Computed values

Compound & Symmetry & Case & Functional & Result \\
\hline
Hf4S7Se & Cm & sheet, 2 layers & HSE06+D3(BJ) & calculated band gap E$_{g}$ 1.83 eV \\
Mo$_{2}$TaC$_{2}$ & C2/m, no. 12 & - & HSE12 & DOS near E$_{F}$ (about ±0.4 eV) 0.349 states/eV per atom \\
SrCsSb & P4/nmm, no. 129 & - & PET-OMAD-S (machine-learned potential) & volume 46.1 Å³/atom \\
PdSr$_{3}$ & Cmcm, no. 63 & $\mathrm{Hf_{Sr}}$ (14-fold site), 1 in 18 & PET-OMAD-S (machine-learned potential) & ΔE$_{sub}$ 1.69 eV \\